DFT results

1. initially clean Cu(111) with 6.1 I atoms added per nm², recoil ejection of CuI from the surface, kick along the outward normal to the group CuI as a whole with ligands that it shared with its neighbours, which has 9 Cu-Cu and 2 I-Cu bonds to the surface and whose Cu lies 2.22 Å below the highest atom, 0.66 nm² cell at 0 K, one trajectory after a recoil of 5.973 eV: r²SCAN molecular dynamics restoring force on the CuI group at t = 23.03 fs 1.46 eV/Å, restoring force on the CuI group at t = 46.46 fs 1.38 eV/Å, restoring force on the CuI group at t = 66.68 fs 1.37 eV/Å, restoring force on the CuI group at t = 92.21 fs 1.30 eV/Å, restoring force on the CuI group at t = 125.94 fs 0.98 eV/Å, restoring force on the CuI group at t = 153.1 fs 0.79 eV/Å